DFT results

Q: What does DFT (PBEsol) give for AlGaSTe2 (Cc, monoclinic)?
A: The average electronic part of the relative permittivity is 8.072 and the directionally averaged long-wavelength refractive index is 2.841.

Q: What does DFT (PBEsol) give for HfIrCu (Cmcm)?
A: The calculated electronic band gap is 0.00 eV.

Q: What does r2SCAN meta-GGA give for Mo4NbV (P-3m1, trigonal)?
A: The minimum optical phonon frequency ω_min at the Γ point (imaginary modes negative) is 189.0 cm-1.

Task: estimate the r2SCAN+SOC result for Ru3LuB2 (P6/mmm, hexagonal).
Answer: density of states N(E) averaged over approximately E_F ± 0.2 eV 0.597 states/eV per atom

Q: What does DFT (PBEsol) give for SnAgZr (I4mm, tetragonal)?
A: The minimum optical phonon frequency ω_min at the Γ point (imaginary modes negative) is 88.10 cm-1.

Q: What does DFT (PBEsol) give for LiCsS (P-6m2, hexagonal)?
A: The bulk modulus is 26 GPa.

Q: What does r2SCAN meta-GGA give for Au8MnCu3 (C2/m) (remark: doubtful: the cell and its end members may not have kept one structure)?
A: The mixing enthalpy with respect to I4/mmm Au2Cu and I4/mmm Au2Mn is 14.25 meV per atom.

Q: What does DFT (PBEsol) give for Au4NaCs3 (Pm-3m, cubic) (remark: without LO-TO splitting)?
A: The ω_max(Γ) is 73 cm-1.

Q: What does DFT (PBEsol) give for ZnNa2O2 (I4/mmm, tetragonal)?
A: The formation enthalpy is -1.35 eV per atom.
As measured, ZnNa2O2 (phase not stated) has a formation enthalpy of -188 kcal/mol (298 K).

Task: estimate the DFT (PBEsol) result for MgTiN2 (I41/amd) (on the lattice of MgTaN2).
Answer: minimum optical phonon frequency ω_min at the Γ point (imaginary modes negative) -206.6 cm-1

Task: estimate the HSE03 result for Nb8TiHf (Cmmm, orthorhombic) ((010) biaxial strain, ε_∥ = +4.5%, ε_⊥ = 0).
Answer: calculated electronic band gap 0.00 eV

Q: What does HSE06 hybrid DFT give for HfCu2Rb2S4 (C222, orthorhombic) (ε_[001] = +3%, uniaxial)?
A: The calculated smallest direct gap is 3.467 eV, the strain energy per atom is 4.114 meV per atom and the uniaxial stress (tension positive) is 1.736 GPa.